Formula & Space group & Case & Method & Remark & Result \\
\hline
gaseous IrCp(thf)⁻ & - & quartet, in loosely held pieces, anion of: (cyclopentadienyl)(tetrahydrofuran)iridium & ωB97X-D3(BJ) & a ground state's spin is unsure & smallest Ir–C separation 2.265 Å; distance between Ir and O 4.501 Å \\
TaCoSi & Pnma & r2SCAN structure, axes b < a < c & r²SCAN + Boltzmann transport with a constant relaxation time & this method missed its lab check on Hall coefficients for a constant mean free path; the mean Hall coefficient's sign depends on the scattering that is assumed & ordinary low-field Hall coefficient RH for B ∥ a at 295 K (negative for electrons) -39.9 ×10⁻¹⁰ m³/C; ordinary Hall coefficient R0 at 295 K in a weak field parallel to b (negative for electron-like carriers) 0.111 ×10⁻¹⁰ m³/C; low-field ordinary RH (295 K, H ∥ c) -5.75 ×10⁻¹⁰ m³/C; orientation-averaged normal Hall coefficient at 295 K (low field, negative for n-type conduction) -15.2 ×10⁻¹⁰ m³/C \\
amorphous InGaZnO4 generated with a cooling rate of 3 K/ps & - & O atom (bonded to 2 In and 1 Ga; 3.52 Å from the defect) at interstitial H (charge +1; as a hydroxyl; nearest metals Zn at 2.6 Å, Ga at 2.6 Å, Zn at 2.7 Å, In at 2.8 Å and In at 3.2 Å) & r2SCAN meta-GGA & not checked against measurements; a learned potential made the glass; includes a lasting rearrangement of the glass; without the cell's charged background, about 0.2 eV higher per unit of positive charge; with the core hole its sign may differ & O 1s binding energy shift without final-state effects, relative to the O average in the defect-free film 0.01 eV; O 1s binding energy shift in the initial-state approximation, relative to the same atom without the defect -0.03 eV \\
CuAl2 & I4/mcm & Ru diffusion by exchange with a vacancy, on the Al sublattice, in a pair with one Al vacancy & PBEsol on r²SCAN geometries & not checked against measurements; a lower resting form in this method isn't counted & solute–vacancy binding energy (positive = attractive) 0.17 eV \\
clean molybdenum (110) surface & - & reaction BuPO3H2 → O2P(OH)Bu* + H* (by O-H scission; BuPO3H2 = butylphosphonic acid), supercell area 1.12 nm², p_gas = 10 Pa & transition-state theory on optB88-vdW//r²SCAN+rVV10 & r2SCAN+rVV10 missed its lab check on sticking probabilities & log10 of the net rate per site in s⁻¹ at 150 °C, for this reaction in the absence of competing ones 4.3; log10 of the net rate per site in s⁻¹ at 250 °C, for this reaction in the absence of competing ones 4.3; log10 of the net rate per site in s⁻¹ at 350 °C, for this reaction in the absence of competing ones 4.3; log10 of the net rate per site in s⁻¹ at 450 °C, for this reaction in the absence of competing ones 4.2 \\
amorphous Ga2O3 with an O vacancy & - & model 6 (180 atoms/cell), Fermi level at EC, reservoir ½O2 & HSE06 (relaxed in HSE06) & a learned potential made the glass; not checked against measurements & formation energy of the energetically most favourable site, charge 0 2.94 eV \\
unsupported (110) nanosheet of 10 cation layers taken from cubic rock-salt MgO (Fm-3m) & - & relaxed in-plane lattice parameters, as-cut surface areas, clean surfaces & LDA on r²SCAN+rVV10 geometries & not checked against measurements & γ_surf (mean of both faces) 2.37 J m-2; energy relative to the bulk rock salt (Fm-3m) phase 367.4 meV per cation; size of the vacuum-level shift from one face to the other 0.00 eV \\
rearranged form of bare β-Si3N4(0001) & - & recoil ejection of N from the surface, kick 25° from the outward normal at a random open azimuth to the N atom, which has 2 N-Si bonds to the surface and is outermost, 1.50 nm² cell at 0 K & r2SCAN meta-GGA & - & mean length of its N-Si bonds to the surface (before the kick) 1.65 Å; q(N) of the kicked atom (Bader partitioning, before recoil) -2.13 e; avg. Bader charge (bonded Si neighbors, pre-kick) 2.95 e \\
Ru(0001), with a quarter layer of O in hcp hollows (2×2) & - & C atom (in C3H9AlN; bonded to 3 H and N; one of 3 alike) of reacted AlH3(NMe3) (split into C3H11AlN (on O and Ru) and H (on Ru)), coverage 0.99 per nm² & PBEsol ΔSCF on r²SCAN+rVV10 geometries & its lab check passed, but had no case like this; other products may be lower; the hole is probably overscreened in this small cell & BE(C 1s) relative to the Fermi edge with single-line experimental calibration 287.11 eV \\
one germanium atom incorporated at the ruthenium lattice site 4.2 Å below the ruthenium/silicon-terminated (110) surface of RuSi with the CsCl-type structure & - & - & rev-vdW-DF2 & this method missed its lab check on pure metals & substitutional energy of Ge at the Ru site (μ_Ge and μ_Ru from the pure solids) 4.01 eV \\
reaction NbH3Cp2(g) + 43/12 SiH2I2(g) → NbSi2(s) + 19/12 SiI4(g) + 10/3 CH3CCH(g) + 3 H2(g) + 5/6 HI(g) & - & - & r²SCAN+rVV10//rev-vdW-DF2 & this method missed its lab check, putting depositions too far uphill & ΔE_elec of reaction 4.29 eV; reaction Gibbs energy at 200 °C with all gaseous species at partial pressures of 1 bar 1.37 eV; reaction Gibbs energy at 300 °C with all gaseous species at partial pressures of 1 bar 0.78 eV; reaction Gibbs energy at 400 °C with all gaseous species at partial pressures of 1 bar 0.19 eV \\
the reaction SiCl2OC(CH3)(CHC(CH3)(O))* → SiClOC(CH3)(CHC(CH3)(O))* + Cl* on Co/Si-terminated CoSi(100) & - & - & r²SCAN+rVV10//rev-vdW-DF2 & not checked against measurements; the slab's lower magnetic state isn't used & reaction energy with each species adsorbed separately 0.18 eV \\
gaseous HfCl2(NMe2)2 & - & name: dichlorobis(dimethylamido)hafnium & ωB97M-V//ωB97X-D3(BJ) & - & Hf 5d character of the excess-electron orbital in the relaxed anion 67 %; Hf 6s character of the excess-electron orbital in the relaxed anion 18 %; Cl 3p character of the excess-electron orbital in the relaxed anion 5 %; fraction of the relaxed anion's excess-electron orbital outside the occupied free-atom shells 6 %; RMS radius of the excess-electron orbital in the relaxed anion 1.9 Å \\
reaction Ti(cyclo[CCHCHCHCH])* → Ti* + cyclo[CCHCHCHCH]* on Si-terminated C54-TiSi2(111) precovered with 8.8 Si per nm² & - & cell cross-section 1.36 nm^2 & optB88-vdW//rev-vdW-DF2 & the same calculation in rev-vdW-DF2 missed its lab check on clean surfaces' barriers; the surface itself rearranges; the saddle is mainly another motion than the bond's breaking & intrinsic activation energy of the surface step, from the adsorbed reactant 2.79 eV; reverse activation energy relative to the separately adsorbed products 0.92 eV; transition-state destabilisation relative to the clean surface, both energies referenced to the gas (positive = less stable) -0.05 eV \\
OH-covered monoclinic HfO2(-111) (2.3 terminal OH nm⁻², 2.3 bridging OH nm⁻²) & - & band of the Hf-O stretch of O bonded to two Hf (mixed with the skeletal bend at Hf bonded to two Cl and two O; one mode per cell) at the reacting site after the step O-H* + O-HfCl3* → (O)2HfCl2* + HCl (earlier: HfCl4 binds at O-H and loses Cl as HCl), supercell cross-section 1.3 nm² & r²SCAN+rVV10 & the product may have lower forms & ⟨d⟩ of the stretching bonds 2.028 Å; Cartesian IFC between the bonded atoms in the bond direction 11.0 eV/Å² \\
Al:HfO2 (polar Pca2_1, 12.5% cation substitution, adjacent cation planes ⊥ a filled in sequence, compensating vacancies on 3.12% of O sites) & - & zero stress, Hf28Al4O62 supercell, single domain, axis 1 ∥ long axis, axis 3 ∥ P (fluorite reference) & r2SCAN meta-GGA & not checked against measurements; the polar phase is strongly distorted & clamped-film piezoelectric coefficient d33,f along c -5.75 pm/V \\
reaction Rh(C2H4)(acac)* → Rh(acac)* + C2H4* on Rh(211) & - & acac: acetylacetonate & rev-vdW-DF2 & this method missed its lab check & intrinsic activation energy of the surface step, from the adsorbed reactant 0.36 eV \\
the gas-phase dissociative ionization e⁻ + HNsBu2 → CH3CH2CH(CH3)NHC(CH3)CH2CH3⁺ + H + 2 e⁻ & - & parent molecule: di-sec-butylamine & B2GP-PLYP-D3(BJ)//ωB97X-D3(BJ) & this method's mean absolute error is over its lab check's limit & thermochemical threshold at 0 K 8.32 eV \\
gaseous ReO2Cl2 & - & name: dichlorodioxorhenium & binary-encounter-Bethe (BEB) theory on Hartree-Fock orbitals with an ωB97M-V threshold & not checked against measurements; its ionization threshold is unsure; Hartree-Fock's electronic state may differ from DFT's & total EI cross section (70 eV) 11.5 Å²; total EI cross section (100 eV) 11.5 Å²; total EI cross section (200 eV) 9.59 Å²; total EI cross section (500 eV) 5.84 Å²; total EI cross section (1000 eV) 3.59 Å² \\
amorphous WO3, OH coverage 4.1 nm⁻² (native WOx model) & - & reaction O-H* + MoF6 → O-MoF5* + HF, supercell area 1.46 nm², p_gas = 10 Pa & transition-state theory on optB88-vdW//r²SCAN+rVV10 & r2SCAN+rVV10 missed its lab check on sticking probabilities; an upper limit; one patch of a glass that a learned potential made; with estimated vibrations & Arrhenius Ea of the reaction from the adsorbed state at 250 °C 0.87 eV; log10(k/s⁻¹) from the adsorbed state at 250 °C 2.4; log10 of the reactive uptake coefficient at 250 °C -8.4 \\
gaseous Ru(acac)3⁻ & - & singlet, anion of: tris(acetylacetonato)ruthenium & ωB97X-D3(BJ) & - & distance from the ruthenium centre to a ligand oxygen atom 2.059 Å; minimum bond angle θ(O–Ru–O) 89 °; largest O–Ru–O bond angle 177 ° \\
amorphous HfSiO4 & - & one Ar atom & transition-state theory on r²SCAN on r²SCAN+rVV10 geometries & not checked against measurements; a learned potential made the glass; uncertain by an order of magnitude or more; a real film may be far more permeable; in some cells the top is approximate, as no saddle converged & log10 permeability in mol/(m s Pa) at 25 °C (dilute-gas limit, median of 5 cells) -53.9; log10 permeability in mol/(m s Pa) at 200 °C (dilute-gas limit, median of 5 cells) -39.3; log10 permeability in mol/(m s Pa) at 400 °C (dilute-gas limit, median of 5 cells) -31.8; log10 permeability in mol/(m s Pa) at 900 °C (dilute-gas limit, median of 5 cells) -24.2 \\
aqueous Si-Ge scission with H3PO4 as the etching species (SiH2(GeH3)-GeH3 cluster for SiGe) & - & 3 additional explicit water molecules, 1 M etchant, direct pathway without adduct formation & r²SCAN-D4/SMD//B3LYP-D4 & this method missed its lab check; ωB97M-V's barriers for Ge and SiGe are far above those from measured etch rates & activation free energy at 25 °C (largest rise from the reactants or any earlier minimum) 115.8 kJ/mol; log₁₀(k_TST/s⁻¹) per bond (25 °C, [etchant] = 1 M) -7.5 \\
adsorbate-free Cu(111) & - & surface Cu atom (bonded to 9 Cu, and to As of the adsorbate; level with the adsorbate-free surface's top heavy atom; one of 3 alike) beside reacted AsCl3 (split into As (on Cu) and 3 × Cl (on Cu)), surface concentration Γ = 1.14 nm⁻² & RPBE ΔSCF on r²SCAN+rVV10 geometries & its lab check passed, but had no case like this; other products may be lower & BE(Cu 2p3/2) relative to the Fermi edge with single-line experimental calibration 932.93 eV; ΔBE(Cu 2p3/2) vs. the substrate peak 0.12 eV \\
gas-phase reaction Si(CH3)3(OCH3) + Si(NH2)4 → Si(CH3)3(NH2) + Si(NH2)3(OCH3) & - & second reactant: a molecular model of an amino group; surface modeled: silicon nitride & transition-state theory with Eckart tunneling on r²SCAN-D4//ωB97X-D3(BJ) & not checked against measurements; part of the path wasn't followed, so the barrier may be higher & decadic logarithm of the reaction rate constant in cm³ per molecule per second at 100 °C in the high-pressure limit -28.7; decadic logarithm of the reaction rate constant in cm³ per molecule per second at 200 °C in the high-pressure limit -26.2; decadic logarithm of the reaction rate constant in cm³ per molecule per second at 300 °C in the high-pressure limit -24.5; decadic logarithm of the reaction rate constant in cm³ per molecule per second at 400 °C in the high-pressure limit -23.3 \\
graphite(0001) & - & one impact of a neutral 5 eV Ar atom, incident at 60° from the normal, on a line that passes 1.74 Å from C at the top and 1.03 Å from C at the top, slab at 0 K, depths below the host's highest atom, negative above it & r²SCAN molecular dynamics & one trajectory, not a mean & projectile depth in the 1.3 fs snapshot -3.47 Å; projectile depth in the 15.6 fs snapshot -3.11 Å; projectile depth in the 28.6 fs snapshot -2.80 Å; projectile depth in the 41.6 fs snapshot -2.52 Å; projectile depth in the 57.2 fs snapshot -2.30 Å; projectile depth in the 72.8 fs snapshot -2.26 Å \\
solid Al(PMe3)Cl3 & - & molecular crystal, SG P21/m, 2 f.u./primitive cell & rev-vdW-DF2 & - & ⟨Al–Cl⟩ 2.150 Å; ⟨Al–P⟩ 2.407 Å; shortest intermolecular Cl···H distance 2.68 Å; shortest intermolecular Cl···C distance 3.65 Å; intermolecular d_min(H···H) 2.68 Å; shortest intermolecular Cl···Al distance 4.17 Å \\
a free-standing (110) film of 6 cation layers cut from tetragonal (P42/nmc) Hf0.5Zr0.5O2 & - & indexed on a 3.6 × 3.6 × 5.2 Å cell, Hf and Zr in alternate planes, with 1 HCl taken up on each face per 26 Å² cell & LDA on r²SCAN+rVV10 geometries & not checked against measurements; it may have no barrier to the lower form; sensitive to the arrangement of H; only metastable & size of the vacuum-level shift from one face to the other 0.01 eV \\
clean (100) surface of silicon with p(2×2) ordering of buckled dimers & - & C atom (bonded to O and 2 C, and to Si of the surface) of intact adsorbed acetylacetone (enol), surface concentration Γ = 0.85 nm⁻² & HSE06 ΔSCF on r²SCAN+rVV10 geometries & at best metastable, as a reacted form is lower & binding energy Eb of the carbon 1s level with respect to the vacuum level of the surface without adsorbates (calibrated to one measured line) 290.68 eV \\
AlN & - & Ge-O pair (GeAl–ON), most stable geometry for each charge state & HSE06 hybrid DFT & the pair may not be bound; not checked against measurements & hydrostatic strain-induced shift in formation energy for charge state q = +2 at ΔV/V = -1.5%, with EF at the valence band maximum 21 meV; hydrostatic strain-induced shift in formation energy for charge state q = +2 at ΔV/V = +1.5%, with EF at the valence band maximum -20 meV; change in defect formation energy at -2% biaxial strain in the (001) plane for charge state +2, with the Fermi level at the VBM -326 meV; change in defect formation energy at +2% biaxial strain in the (001) plane for charge state +2, with the Fermi level at the VBM 331 meV; ΔE_form (-1% strain, uniaxial stress ∥ [100], q = +2, EF at VBM, most stable orientation) -67 meV; ΔE_form (+1% strain, uniaxial stress ∥ [100], q = +2, EF at VBM, most stable orientation) 64 meV \\
the gas-phase reaction Se(NEt2)2 + NH3 → Se(NH2)(NEt2) + HNEt2 & - & - & ωB97M-V & not checked against measurements; the barrier from the reactants' complex may be much higher & enthalpy of activation at 298 K (one step, relative to separated reactants) 138.0 kJ/mol; one-step Gibbs free energy barrier at 298 K and 1 bar relative to the separated reactants 186 kJ/mol; one-step Gibbs free energy barrier at 500 K and 1 bar relative to the separated reactants 219 kJ/mol; one-step Gibbs free energy barrier at 700 K and 1 bar relative to the separated reactants 252 kJ/mol; activation entropy at 298 K and 1 bar for a single step, relative to separated reactants -160 J/(mol K) \\
Zr4Al3 & P6/mmm & Zr–Al vacancy pair & r2SCAN meta-GGA & not checked against measurements; uses lower magnetic states in which it wasn't relaxed & pairing energy (energy cost of separating the pair) for Al vacancy and Zr vacancy 0.24 eV \\